DFT results

InGaZnO4 (P2/m), Os on Ga's site, with its cations ordered, in its lowest form at each charge / r²SCAN (remark: not checked against measurements) / relaxation volume (charge +3, Fermi level at the valence band top) 16.3 Å³ / relaxation volume (charge +3, Fermi level at the conduction band bottom) 25.8 Å³
cubic TiN (#225), helium trapped by the titanium vacancy, He next to 6 N / r²SCAN (remark: rough, from a coarse k-mesh) / relaxation volume -1.0 Å³
wurtzite ZnO, Cu substitutional on Zn next to Li in an interstitial position, in its lowest form at each charge / HSE06 (remark: not checked against measurements) / relaxation volume (charge 0) 8.5 Å³ / slope of the formation energy with tensile biaxial strain in the (001) plane (charge 0) -48 meV/% / slope of the formation energy with tensile strain under uniaxial stress along [100] (charge 0, minimum over orientations) -18 meV/% / slope of the formation energy with tensile strain under uniaxial stress along [100] (charge 0, maximum over orientations) -5 meV/%
GaAs (F-43m), B on Ga's site at the antiphase boundary on (110), after sliding sideways from the ideal structure, charge 0 / r²SCAN (VASP) / relaxation volume (far from the fault) -21.3 Å³